First-principles data

At the r²SCAN level, Na3YBi2S6 (C2/m) shows a mean atoms-in-molecules (AIM) basin volume for Na of 9.5 Å^3, a mean atoms-in-molecules (AIM) basin volume for Y of 14.6 Å^3, a mean atoms-in-molecules (AIM) basin volume for Bi of 21.5 Å^3 and a mean atoms-in-molecules (AIM) basin volume for S of 32.7 Å^3. According to r²SCAN, Hf3Ni2Ru (P4/mmm) has a bulk modulus K of 175 GPa.